Calculated properties

When In₅Ag₄ (C2/m) is calculated with r²SCAN, the density of states within about 0.4 eV of the Fermi level is 0.311 states/eV per atom.
We ran AM05 on silicon on the oxygen site (4-fold site) in PbO₂ (Pnma) (on 1 of 16 sublattice sites) (remark: doubtful: the average over energy may be far from the value at the Fermi level itself, and can even change the other way) and found that its density of states within about 0.4 eV of the Fermi level is 0.150 states/eV per atom.
We ran DFT-LDA on arsenic on the tellurium site (next to 3 Ta) in W₃TaSe₆Te₂ (P3m1) (on 1 of 6 sublattice sites) and found that its density of states within about 0.4 eV of the Fermi level is 0.272 states/eV per atom.
We ran GGA-PBEsol on calcium on the titanium site in A15 AuTi₃ (on 1 of 24 sublattice sites) and found that its density of states within about 0.4 eV of the Fermi level is 1.173 states/eV per atom.
We ran optB88-vdW on calcium on the strontium site (18-fold site) in Al₈InSr₅ (R-3m) (on 1 of 20 sublattice sites) and found that its density of states within about 0.4 eV of the Fermi level is 0.457 states/eV per atom.
We ran DFT-LDA on a neutral magnesium-on-germanium antisite defect (8-fold site) in Mg₄BaGe₃ (P4/mmm) (periodic cell with 32 atoms) and found that its density of states within about 0.4 eV of the Fermi level is 0.232 states/eV per atom.
When Zr₆N₅ (C2/m) is calculated with r²SCAN, the density of states within about 0.4 eV of the Fermi level is 0.362 states/eV per atom.
We ran GGA-PBEsol on lead on the bismuth site in BiAuPd₂ (Fm-3m) (on 1 of 8 sublattice sites) and found that its density of states within about 0.4 eV of the Fermi level is 0.349 states/eV per atom.
When In₇Mg₂Ba₃ (C2/m) is calculated with r2SCAN+SOC, the density of states within about 0.4 eV of the Fermi level is 0.431 states/eV per atom.
We ran HSE on a neutral cobalt-on-ruthenium antisite defect (site 3 of 3) in CoRu₃Y₂Si₄ (P-4m2) (periodic cell with 30 atoms) and found that its density of states within about 0.4 eV of the Fermi level is 0.314 states/eV per atom.
We ran WC on ruthenium on the tin site (10-fold site) in Sn₃Pt₂ (P6₃/mmc) (doped with 5.56% ruthenium) and found that its density of states within about 0.4 eV of the Fermi level is 0.440 states/eV per atom.
We ran BEEF-vdW on Bi substituting for Ta in TaNb3Mo (P-1) (1 in 6) and found that its density of states within about 0.4 eV of the Fermi level is 1.018 states/eV per atom.
We ran optB86b-vdW on Al₆AgNiRu₂ (Amm2) and found that its density of states within about 0.4 eV of the Fermi level is 0.216 states/eV per atom.
We ran DFT-LDA on a neutral Y vacancy (14-fold site) in Y5Ni2Sn (Fmmm) (32-atom cell) and found that its density of states within about 0.4 eV of the Fermi level is 1.082 states/eV per atom.
When aluminum on the gallium site in GaPtV₆ (Pm-3) (on 1 of 4 sublattice sites) is calculated with GGA-PBEsol, the density of states within about 0.4 eV of the Fermi level is 1.223 states/eV per atom.
When a neutral nitrogen interstitial in Ba₂S (P4/nmm) (periodic cell with 24 atoms) is calculated with rev-vdW-DF2, the density of states within about 0.4 eV of the Fermi level is 0.756 states/eV per atom.
We ran SOGGA on a neutral germanium vacancy in TaGe₂ (P3₁12) (periodic cell with 27 atoms) and found that its density of states within about 0.4 eV of the Fermi level is 0.333 states/eV per atom.
We ran r²SCAN on Al₆Cu₂Ni₃Co (Amm2) and found that its density of states within about 0.4 eV of the Fermi level is 0.374 states/eV per atom.
When Si₄C₃Ge (Pmn2₁) is calculated with MS-PBEl, the density of states within about 0.4 eV of the Fermi level is 0.113 states/eV per atom.
When a neutral zirconium-on-antimony antisite defect in Zr₆GeSb₂ (P31m) (periodic cell with 27 atoms) is calculated with GGA-PBEsol, the density of states within about 0.4 eV of the Fermi level is 0.739 states/eV per atom.
We ran HSE12s on Sn₃Hf₅ (P6₃/mcm) and found that its density of states within about 0.4 eV of the Fermi level is 0.460 states/eV per atom.
When gallium on the tin site in SnPd₂Sc₂ (P4/mbm) (on 1 of 6 sublattice sites) is calculated with optPBE-vdW, the density of states within about 0.4 eV of the Fermi level is 0.608 states/eV per atom.
We ran r²SCAN on GaZn₂NiIr₂Zr₃ (Cm) and found that its density of states within about 0.4 eV of the Fermi level is 0.602 states/eV per atom.
When a neutral boron interstitial in Ga₃MgBa (I-4m2) (periodic cell with 25 atoms) is calculated with r²SCAN, the density of states within about 0.4 eV of the Fermi level is 0.336 states/eV per atom.